DFT results

Formula	Symmetry	Case	Method	Result
La4RhPtTe2	#10	neutral antisite Rh on the Te sublattice (Rh_{Te}) (site 1 of 2), 32-atom cell	r2SCAN	average outward displacement of the defect's nearest neighbors -0.247 Å; largest displacement of a host atom 0.261 Å
TiCu6Al6	#12	neutral antisite Cu on the Al sublattice (Cu_{Al}) (site 1 of 3), 26-atom cell, from the pure elements	PBEsol	energy of formation 0.70 eV